Simulation summary

cubic cobalt disilicide (#225), Zn in solid solution, chemical-potential range limited by precipitation of the pure elements or by vacancies forming spontaneously, without other compounds as competing phases by RPBE on r2SCAN geometries (remark: the same calculation in r2SCAN missed its lab check; this route is in doubt) → activation energy for Si-vacancy-mediated diffusion at equilibrium under Co-rich conditions, referenced to the most stable site 2.56 eV, equilibrium activation energy for diffusion by the Si vacancy mechanism, relative to its most stable site (Si-rich limit) 3.46 eV
tetragonal tungsten silicide (#139), Cd in solid solution, chemical-potential range limited by precipitation of the pure elements or by vacancies forming spontaneously, without other compounds as competing phases by optB86b-vdW on r2SCAN geometries (remark: the same calculation in r2SCAN missed its lab check; may not be converged with the cell's size; this route is in doubt) → activation energy for Si-vacancy-mediated diffusion at equilibrium under W-rich conditions, referenced to the most stable site 2.26 eV, equilibrium activation energy for diffusion by the Si vacancy mechanism, relative to its most stable site (Si-rich limit) 2.73 eV
orthorhombic rhodium monosilicide (#62), Ca in solid solution, chemical-potential range limited by precipitation of the pure elements or by vacancies forming spontaneously, without other compounds as competing phases by RPBE on r2SCAN geometries (remark: the same calculation in r2SCAN missed its lab check; this route is in doubt) → activation energy for Si-vacancy-mediated diffusion at equilibrium under Rh-rich conditions, referenced to the most stable site 1.87 eV, equilibrium activation energy for diffusion by the Si vacancy mechanism, relative to its most stable site (Si-rich limit) 4.30 eV
orthorhombic titanium monosilicide (#62), Cd in solid solution, chemical-potential range limited by precipitation of the pure elements or by vacancies forming spontaneously, without other compounds as competing phases by optB86b-vdW on r2SCAN geometries (remark: the same calculation in r2SCAN missed its lab check; this route is in doubt) → activation energy for Si-vacancy-mediated diffusion at equilibrium under Ti-rich conditions, referenced to the most stable site 4.10 eV, equilibrium activation energy for diffusion by the Si vacancy mechanism, relative to its most stable site (Si-rich limit) 5.98 eV
NbSi2 (P6222), dissolved Mg, rich limits set by the pure elements or spontaneous vacancies, ignoring other compounds by optB86b-vdW on r2SCAN geometries (remark: the same calculation in r2SCAN missed its lab check) → activation energy for Si-vacancy-mediated diffusion at equilibrium under Nb-rich conditions, referenced to the most stable site 2.37 eV, equilibrium activation energy for diffusion by the Si vacancy mechanism, relative to its most stable site (Si-rich limit) 3.38 eV
cubic ruthenium monosilicide (#221), Mn in solid solution, chemical-potential range limited by precipitation of the pure elements or by vacancies forming spontaneously, without other compounds as competing phases by PBEsol on r2SCAN geometries (remark: the same calculation in r2SCAN missed its lab check; may not be converged with the cell's size; this route is in doubt) → activation energy for Si-vacancy-mediated diffusion at equilibrium under Ru-rich conditions, referenced to the most stable site 3.49 eV, equilibrium activation energy for diffusion by the Si vacancy mechanism, relative to its most stable site (Si-rich limit) 6.25 eV